Computed values

We ran GGA-PBEsol on the band of the O-H stretch of hydrogen-bonded OH bonded to Si (the lower in wavenumber of 2 such; 2 modes per cell) at the reacting site after the step O-H* + Si(nPr)(OMe)3 → O-Si(OMe)3* + C3H8 on amorphous SiO2 with 4.1 OH/nm² (1.5 nm² per periodic cell) (remark: such values missed their lab check in r2SCAN+rVV10; one small patch, and a learned potential made the glass; the product may have lower forms) and found that its intensity-weighted band center in the harmonic approximation is 3090 cm^-1.